Simulation summary

| crystal | case | functional | remark | result |
|---|---|---|---|---|
| AlAs(001)/NiGe interface | - | r²SCAN | - | interfacial energy per unit area (γ$_{int}$) 1.37 J m⁻² |
| cubic GaN(100)/cubic BP(100) heterointerface, fit 2 | - | r²SCAN+rVV10 with dielectric-dependent hybrid r²SCAN band edges | this method missed its lab check | CBO (GaN relative to BP) -0.75 eV |
| a-Al$_{2}$O$_{3}$/crystalline WZr interface, with 2 interfacial O atoms per nm² | - | r²SCAN | a learned potential made the glass; this method failed its lab check | effective work function 4.017 eV |
| monoclinic Ba$_{2}$TiO$_{4}$(001)/trigonal SnS$_{2}$(0001) heterointerface | - | r²SCAN+rVV10 with HSE06 band edges | - | VBO (Ba$_{2}$TiO$_{4}$ relative to SnS$_{2}$) 1.24 eV; CBO (Ba$_{2}$TiO$_{4}$ relative to SnS$_{2}$) 4.72 eV |
| Fe-for-Al or Fe-for-In substitution at the heterointerface of In$_{0.5}$Al$_{0.5}$As on (001)-oriented InP | 1.43×10¹⁴ per cm² | r²SCAN | - | relative energy (In site in bulk-like InP vs. main interface site) 0.03 eV; dopant energy when replacing indium in the seventh atomic layer on the InP side, referenced to the principal interface site 0.03 eV; relative energy ΔE at the substitutional In site in the third atomic layer of InP (main interface site taken as zero) 0.00 eV; relative energy when substituting for In in the first InP atomic layer (main interface site = 0) 0.04 eV; energy at the Al site in the second atomic layer of In$_{0.5}$Al$_{0.5}$As relative to the main interface site 0.12 eV; relative energy (In site in bulk-like In$_{0.5}$Al$_{0.5}$As vs. main interface site) 0.17 eV |
| Si(111)/NiSi interface, with segregated Pt | - | r²SCAN with HSE06 band edges | this method failed its lab check | φ$_{Bn}$ 0.65 eV; φ$_{Bp}$ 0.47 eV |
| a-ZrO$_{2}$/largely disordered Be$_{3}$Ni interface, with 4.5 interfacial O atoms per nm² | - | r²SCAN | a learned potential made the glass | work function of the separated electrode 4.276 eV |
| orthorhombic CrB$_{4}$(100) on top of rhombohedral YOF(0001) | - | r²SCAN+rVV10 with HSE06 band edges | this method failed a lab check: a barrier's change between two metals on one substrate | φ$_{Bn}$ 2.06 eV; φ$_{Bp}$ 4.60 eV |
| Fm-3m MgO(100) on Pa-3 ZnSe2(100) | - | r²SCAN+rVV10 with HSE06 band edges | - | VBO (MgO relative to ZnSe$_{2}$) -1.06 eV; CBO (MgO relative to ZnSe$_{2}$) 3.98 eV |
| orthorhombic As$_{2}$O$_{5}$(100)/cubic AlP(100) heterointerface | - | r²SCAN+rVV10 with HSE06 band edges | - | VBO (As$_{2}$O$_{5}$ relative to AlP) -3.43 eV; CBO (As$_{2}$O$_{5}$ relative to AlP) -1.90 eV |
| tetragonal CdZnTe$_{2}$(100) [zincblende (110)]/hexagonal Li$_{3}$N(10$\bar{1}$0) stack | - | r²SCAN+rVV10 | - | ideal work of separation (W$_{sep}$) 0.69 J m⁻²; minimum interfacial distance 2.19 Å; dipole potential step across the interface 1.42 eV |
| rhombohedral Ti$_{5}$Al$_{2}$C$_{3}$(0001)/cubic Sr$_{3}$BiN(110) stack | - | r²SCAN+rVV10 | - | minimum interfacial distance 2.92 Å; dipole potential step across the interface 3.10 eV |